First-principles data

TiNb2B4 [#71] by r2SCAN → average volume per atom 10.2 Å³/atom
PbGe12Si11O48 [#5], (1 1 1) surface plane by r2SCAN → surface energy 1.20 J m⁻²
Y3ZnPO3F2 [R-3m] by r2SCAN → elastic shear modulus 66 GPa, modulus of elasticity in tension 169 GPa
Gd2W3O12 [#60] by r2SCAN → ρ 4.73 g/cc, E_hull (compound itself excluded from the hull) 32 meV atom⁻¹, atomisation energy per atom 6.69 eV/atom; vs experiment: Gd2W3O12 (C2/c): density = 7470 kg/m³